Calculated properties

compound & case & method & remark & result \\
\hline
H$_3$PO$_4$-assisted hydrolysis of the Si–O bond in Si(OH)$_3$-OGa(OH)$_2$(H$_2$O) (gallium silicate cluster model) in aqueous solution & 3 further explicit waters, etchant at 1 mol/L, associative path & ωB97M-V/C-PCM//B3LYP-D4 & this method missed its lab check; includes the metal's uptake of water; the metal may hold too few waters; forms with a further bridge, which can be much lower, were left out & G(TS4) − G(separated reactants) for Si-O cleavage at 25 °C 61.7 kJ/mol; ΔG$_{PC}$ relative to isolated reactants (T = 25 °C) 7.3 kJ/mol \\
H$_3$O⁺-assisted cleavage of the Si–N bond of Si(NHSiH$_3$)$_2$F-NHSiH$_3$ (a Si3N4 model cluster) by HF in water & 3 further explicit waters, etchant at 1 mol/L, its parts already together, associative path & DLPNO-CCSD(T)/CBS//B3LYP-D4 plus ωB97M-V/SMD solvation & this method missed its lab check; in ωB97M-V/SMD it lies below a neighboring minimum, so is no barrier from that side & free energy of the H-transfer transition state TS4 relative to the isolated reactants at 25 °C -41.0 kJ/mol \\
splitting of the Si–N linkage of Si(NH$_2$)$_2$(OH)-NHSiH$_3$ (a molecular model of silicon nitride) by a pair of HF molecules in aqueous media & 3 further explicit waters, etchant at 1 mol/L, its parts already together, associative path & ωB97M-V/C-PCM//B3LYP-D4 & this method missed its lab check; in ωB97M-V/SMD it lies below a neighboring minimum, so is no barrier from that side & free energy of the H-transfer transition state TS4 relative to the isolated reactants at 25 °C -61.9 kJ/mol \\
aqueous reaction of water with the GeO$_2$ model cluster GeCl$_2$(OH)-OGeH$_3$ that breaks the Ge–O bond & 3 further explicit waters, in pure water, associative path & LC-ωPBE-D3(BJ)/SMD//B3LYP-D4 & this method missed its lab check & G(TS4) − G(separated reactants) for Ge-O cleavage at 25 °C 33.6 kJ/mol; ΔG$_{PC}$ relative to isolated reactants (T = 25 °C) 17.4 kJ/mol \\
reaction of the SiGe oxide model cluster GeF$_3$-OSiH$_3$ with HF and H$_3$O⁺ in water that breaks the Ge–O bond & 3 further explicit waters, etchant at 1 mol/L, its parts already together, associative path & ωB97M-V/C-PCM//B3LYP-D4 & this method missed its lab check; the vibrations don't confirm a saddle & G(TS4) − G(separated reactants) for Ge-O cleavage at 25 °C 23.7 kJ/mol \\
aqueous-phase rupture of the Ti–N linkage in Ti(OH)$_3$-NHTi(OH)$_3$, a molecular model of surface-oxidised titanium nitride, by H$_2$O$_2$ whose O–O bond stays unbroken & 3 further explicit waters, etchant at 1 mol/L, a path on which the metal first binds the new group & ωB97M-V/C-PCM//B3LYP-D4 & this method missed its lab check; includes the metal's uptake of water; the metal may hold too few waters; forms with a further bridge, which can be much lower, were left out & G(TS4) − G(separated reactants) for Ti-N cleavage at 25 °C -29.3 kJ/mol; ΔG$_{PC}$ relative to isolated reactants (T = 25 °C) -81.9 kJ/mol \\
the aqueous cleavage of the B-N bond of B(NH2)(OH)-NHB(NH2)2 (a cluster model of boron nitride) by HF2⁻ & 3 further explicit waters, etchant at 1 mol/L, associative path & PBE0-D3(BJ)/SMD//B3LYP-D4 & this method missed its lab check & G(TS4) − G(separated reactants) for B-N cleavage at 25 °C 36.0 kJ/mol; ΔG$_{PC}$ relative to isolated reactants (T = 25 °C) -30.7 kJ/mol \\
the aqueous cleavage of the Si-N bond of Si(NH2)3-NHSi(CH3)3 (a cluster model of SiCN) by acid hydrolysis with H3O⁺ & 3 further explicit waters, etchant at 1 mol/L, associative path & LC-ωPBE-D3(BJ)/SMD//B3LYP-D4 & this method missed its lab check; in ωB97M-V/SMD it lies below a neighboring minimum, so is no barrier from that side & free energy of the H-transfer transition state TS4 relative to the isolated reactants at 25 °C -51.9 kJ/mol \\
H$_3$PO$_4$ attack on a SiF$_3$-OSi(OH)$_2$F cluster representing SiO$_2$ with Si–O bond rupture in aqueous medium & 3 further explicit waters, etchant at 1 mol/L, associative path & ωB97M-V/C-PCM//B3LYP-D4 & this method missed its lab check & ΔG(TS4) vs. separated reactants (Si-O breaks, H transfer, 25 °C) 48.7 kJ/mol; ΔG$_{PC}$ relative to isolated reactants (T = 25 °C) 32.0 kJ/mol \\
H$_3$PO$_4$ attack on an In(OH)$_2$(H$_2$O)-OIn(OH)$_2$(H$_2$O) cluster representing In$_2$O$_3$ with In–O bond rupture in aqueous medium & 3 further explicit waters, etchant at 1 mol/L, a path on which the metal first binds the new group & LC-ωPBE-D3(BJ)/SMD//B3LYP-D4 & this method missed its lab check; includes the metal's uptake of water; the metal may hold too few waters; forms with a further bridge, which can be much lower, were left out & G(TS4) − G(separated reactants) for In-O cleavage at 25 °C -68.5 kJ/mol; ΔG$_{PC}$ relative to isolated reactants (T = 25 °C) -72.4 kJ/mol \\
H$_3$O⁺-mediated Si–N hydrolysis in the SiN_x cluster model Si(NH$_2$)(OH)$_2$-NHSiH$_3$ in aqueous acid & 3 further explicit waters, etchant at 1 mol/L, associative path & ωB97M-V/SMD//B3LYP-D4 & this method missed its lab check & G(TS4) − G(separated reactants) for Si-N cleavage at 25 °C -28.1 kJ/mol; ΔG$_{PC}$ relative to isolated reactants (T = 25 °C) -54.0 kJ/mol \\
HF$_2$⁻ attack on a SiF$_3$-OSiF$_3$ cluster representing SiO$_2$ with Si–O bond rupture in aqueous medium & 3 further explicit waters, etchant at 1 mol/L, associative path & ωB97M-V/SMD//B3LYP-D4 & this method missed its lab check & Gibbs energy of the fourth transition state relative to the separated reactants (Si-F forms and H transfer, 25 °C) -33.5 kJ/mol; G(INT4, adduct) − G(separated reactants) at 25 °C -61.1 kJ/mol; Gibbs energy of the fifth transition state relative to the separated reactants (Si-O breaks and H transfer, 25 °C) -47.8 kJ/mol; ΔG$_{PC}$ relative to isolated reactants (T = 25 °C) -74.8 kJ/mol \\